Simulation summary

Task: estimate the HISS result for a film with its surfaces parallel to the (11$\bar{2}$0) planes of Rb1 S2 Sc1 (about 10 Å thick, with K for the outermost Rb).
Answer: calculated band gap 3.17 eV